| compound | symmetry | theory | heat of formation [eV/atom] |
|---|---|---|---|
| rhombohedral Pb3Bi2 | R-3m | r2SCAN+rVV10 | 0.08 |
| monoclinic SrLaHg2As3 | P21/m | r2SCAN+rVV10 | -0.88 |
| tetragonal CsTlC4O4 | I-4m2 | r2SCAN | -0.83 |
| rhombohedral MnVTe2 | R-3m | r2SCAN+rVV10 | -0.52 |
| AgBiP2S6 | P21 | r2SCAN | -0.33 |
| Lu2O2S | P-3m1 | r2SCAN | -3.44 |
| Mg6AuGa2 | P-62m | PBEsol | -0.27 |
| trigonal AgScP2S6 | P-31c | r2SCAN+rVV10 | -0.79 |